Simulation summary

bare (10-10) β-Si3N4, Cl atom (bonded to Si of the surface) of reacted BCl3 (split into BCl2 (on N) and Cl (on Si)), adsorbate coverage of 0.76 per nm² / HSE06 ΔSCF on r2SCAN+rVV10 geometries (remark: not checked against measurements; other products may be lower) / ΔBE(Cl 2p3/2) vs. Cl bonded to B in BCl3(g): -1.60 eV
rutile GeO2 (P42/mnm) with Sb on 2.08% of the Ge sites (7.5×10²⁰ cm⁻³), periodic array of neutral dopants, at the undoped r2SCAN lattice, no spin-orbit coupling / DFT-r2SCAN (remark: not checked against measurements) / electron Fermi energy (EF − Ec) with the donors replaced by host atoms and their electrons compensated by jellium: 0.897 eV
aqueous cleavage of the Si-H bond of SiH(CH3)2-H (a cluster model of hydrogen-rich SiC or SiCO) by F⁻, associative pathway, 3 additional explicit waters, etchant concentration 1 mol/L / ωB97M-V/SMD//B3LYP-D4 (remark: this method missed its lab check; the change with temperature is unreliable) / Gibbs free energy barrier at 80 °C (largest rise from the reactants or any preceding minimum): 110.6 kJ mol⁻¹ / log₁₀(k_TST/s⁻¹) per bond (80 °C, [etchant] = 1 M): -3.5
Ru/Hf(0001) (single adatom, B step, triangular microfacet) / transition-state theory on RPBE with PBEsol's prefactor (remark: the same calculation in r2SCAN+rVV10 missed its lab check on barriers; the adatom is metastable, as it's lower once it enters or rearranges the surface; the program warned about an electronic state; the prefactor is assumed, and may be tenfold off) / Γex per path for step descent at 25 °C: 1.4e+06 s⁻¹ / Γex per path for step descent at 100 °C: 2.7e+07 s⁻¹ / Γex per path for step descent at 250 °C: 7.7e+08 s⁻¹ / Γex per path for step descent at 400 °C: 5e+09 s⁻¹
Langmuir–Hinshelwood reaction between Al(CH3CH(CH2)CH3)2* and RuF5* yielding Al(CH3CH(CH2)CH3)2F* and RuF4* on the Al/Ru-terminated RuAl(110) slab / r2SCAN+rVV10//rev-vdW-DF2 (remark: the same calculation in rev-vdW-DF2 missed its lab check; a lower minimum lies just before the saddle; the slab's lower magnetic state isn't used) / E_act vs. separately adsorbed reactants: 0.36 eV
Si vacancy with added 3 H near the interface of amorphous SiO2 on amorphous InGaZnO4, 1.8 Å from interface 1 on the amorphous SiO2 side / DFT-r2SCAN (remark: one site in one model; includes a wider rearrangement of the stack; the same calculation in HSE06 missed its lab check) / E(+3/+1) − EV, with EV of amorphous InGaZnO4: 0.02 eV
gas-phase ligand exchange between RuF5 and SiCl4 to form RuClF4 and SiCl3F / r2SCAN-D4//ωB97X-D3(BJ) (remark: not checked against measurements) / enthalpy of reaction at 298 K: -111.2 kJ mol⁻¹
isolated Co adatom on 2 ML of pseudomorphic Cu on Ir(111) / DFT-PBEsol (remark: not checked against measurements; the added element's arrangement is assumed) / hopping barrier along the easiest diffusion direction: 0.148 eV / Ea (exchange mechanism, adatom with surface atom): 0.064 eV
bare rutile SnO2(110), ordered monolayer of the alcohol C8H18O (R-OH → RO* + H*, R = octyl, H* on a surface anion), packing density 2.33 molecules/nm², 1 per supercell / rev-vdW-DF2 (remark: this kind of calculation missed its lab check; sensitive to the slab's thickness; such tilts were far too large) / chain tilt with respect to the substrate normal: 66 deg
SiO2 on Si3N4, added Si atom (bonded to 1 H at 1.45 Å, 2 N at 1.71 Å and 1 Si at 2.29 Å; 5.8 Å into the amorphous Si3N4 from the interface) at interstitial Si (charge -2; 5.8 Å into the amorphous Si3N4 from the interface) in a stack / HSE06 ΔSCF (remark: atoms' shifts narrowly missed their lab check; one small model of the interface; includes a wider rearrangement of the stack; a bond of the stack has broken; the frozen core made Si's shifts 12% too large in test molecules) / Si 2p core-electron binding energy shift (ΔCEBE), zeroed at the interior average of the amorphous Si3N4 film without the defect: -2.46 eV
organosilicate glass (SiCOH) with two methyl groups to three Si (modelled as Si27C18O45H54), one H2O molecule, at one cell's bottleneck, in a ring of 12 Si and 12 O atoms, centred 2.22 Å from the nearest atom of the undisturbed glass, closest contact H to H 1.95 Å, at the transition state / r2SCAN+rVV10 (remark: the glass is a bond-switching model; a lower path may be missing) / ω_harm of the guest (highest mode, fixed host): 3880 cm-1 / guest harm. vib. freq. (2nd highest, glass fixed): 3790 cm-1 / ω_harm of the guest (3rd highest mode, fixed host): 1560 cm-1 / harmonic vibrational frequency of the guest's 4th highest mode with the glass atoms frozen: 440 cm-1 / harmonic vibrational frequency of the guest's 5th highest mode with the glass atoms frozen: 400 cm-1 / harmonic vibrational frequency of the guest's 6th highest mode with the glass atoms frozen: 280 cm-1
an antiparallel bilayer of CdI2-type ZnBr2 on HfSe2 in AbC CbA stacking, sites lettered from the bottom, anions in capitals, strained to a common lattice / rev-vdW-DF2 (remark: not checked against measurements) / potential step ΔV (upper minus lower vacuum): 102.8 mV
AlN, yttrium–hafnium defect pair (YAl–HfAl), charge +1, atom: N with 2 Al at 1.88 Å, 1 Hf at 2.02 Å and 1 Y at 2.19 Å, 2.0 Å from the defect / r2SCAN ΔSCF (remark: such values missed their lab check) / EB(N 1s) − EB(N 1s, perfect crystal): 0.30 eV / N 1s initial-state CLS vs. defect-free bulk: 0.60 eV / ΔEB(N 1s) due to final-state effects (vs. the pristine host): -0.30 eV
OH/H co-terminated Si(100)-(2×1), one of each per dimer, OH aligned on one side of the row, recoil ejection of H from the surface, H atom 0.64 Å below the topmost atom, with 1 H-Si bond to the surface, recoil along the outward surface normal, 1.18 nm² cell, 0 K / DFT-r2SCAN (remark: Bader's method divides the host's own bonds unreliably) / average net atomic charge (Bader) per Si atom bonded to it before the recoil is applied: 0.57 e
loss of H⁺ from [Pb(H3SiO4)(H2O)3]⁺ to give [Pb(H3SiO4)(OH)(H2O)2] in water, ligand, in any protonation state: silicate / ωB97M-V/C-PCM//B3LYP-D4 with no outer waters and a literature proton hydration energy (remark: the same calculation in ωB97M-V/SMD missed its lab check) / pKa (25 °C): 3.3
RuSi (space group Pm-3m), sheared along [100] on (001), cell otherwise free to relax / DFT-r2SCAN (remark: not checked against measurements; in r2SCAN an instability sets in before the peak) / engineering shear strain at peak shear stress: 31.5 %